First-principles data

Q: What does SCAN give for Ta₂NbGe₆ [#21] (remark: doubtful: it includes the strain energy of another functional's geometry)?
A: The formation energy is -0.3 eV per atom.

Q: What does r2SCAN+D3(BJ) give for a nanosheet of In₂TeSe [#156] (3L) (remark: doubtful)?
A: The ionization energy is 5.5 eV.

Task: estimate the MACE-MPA-0+D3(BJ) (machine-learned potential) result for the (0001) surface of A-type Y₂O₃ (film 17.3 angstroms in thickness).
Answer: surface energy 1.1 J/m²
Measurements on Y2O3 (cubic, Ia-3) find a mean surface energy of 1.66 J/m² (surface enthalpy).

Q: What does DFT (PBEsol) give for a neutral aluminum antisite on the indium site (AlIn) (site 2 of 3) in In₅AlSb₆ [#25] (24-atom supercell, elemental reference states)?
A: The formation energy is 0.0 eV.

Task: estimate the AM05 result for the (010) surface of NbW2Mo2 [Fmm2] (6.7 Å film).
Answer: density of states within about 0.2 eV of the Fermi level 0.993 states/eV per atom

Q: What does revPBE give for the (010) surface of alpha-SnS [Pnma] (8.1 Å film)?
A: The ionization energy is 5.0 eV.
As measured, SnS (Pnma) has an ionisation energy of 4.71 eV (single crystal, 300 K, XPS).

Task: estimate the DFT (PBEsol) result for the (100) surface of Th2S3-type Ti₂O₃ (film 11.7 angstroms in thickness).
Answer: mean distance to the nearest neighbour 1.980 Å, distance between the film's outermost nuclei 11.87 Å and shortest distance between two atoms 1.840 Å

Task: estimate the PET-OMat-S (machine-learned potential) result for IrCo₂Ni [#156].
Answer: formation energy 0.0 eV per atom

Q: What does MACE-MPA-0 (machine-learned potential) give for a substitutional magnesium impurity at the indium site (MgIn) (site 3 of 3) in In₃Ga₂AlSb₆ [#156] (substitution level 1/9)?
A: The substitution energy is -0.2 eV.

Task: estimate the DFT (PBE) result for a substitutional cadmium impurity at the palladium site (CdPd) in PdNiZn₂ [#47] (substitution level 1/8).
Answer: lattice constant a 2.807 Å, lattice constant b 3.409 Å, lattice constant c 5.635 Å, mean distance from the doped site to its 12 nearest neighbours 2.764 Å and change in volume per atom 1.504 %

Q: What does WC give for the (112̄0) surface of delta-WN [#187] (film 8.6 angstroms in thickness) (remark: doubtful: it includes the strain energy of another functional's geometry)?
A: The surface energy is 2.2 J/m².

Task: estimate the DFT (PBEsol) result for Mn substituting for W (site 1 of 2) in TaW2Mo2C5 [P3m1] (25% Mn).
Answer: lattice constant a 2.899 Å, lattice constant c 14.00 Å, mean distance from the doped site to its 6 nearest neighbours 2.053 Å and change in volume per atom -2.219 %